Computed values

Formula, Symmetry, System, Theory, Result
Zn2SeS, P3m1, selenium vacancy, r²SCAN with HSE06 band edges, zero-phonon energy for hole capture at a centre of charge +1 1.61 eV; Franck–Condon shift for hole capture at charge +1 1.18 eV; average vibrational quantum for hole capture by a center of charge +1 14 meV; lower bound on the Huang–Rhys factor S for hole capture in charge state +1 82.5; classical barrier for nonradiative hole capture in charge state +1 0.04 eV
GdAlO3 perovskite, Pnma, "(010) surface, ending in half a plane of GdO over O, from the bulk band edges", HSE06, electron affinity -1.8 eV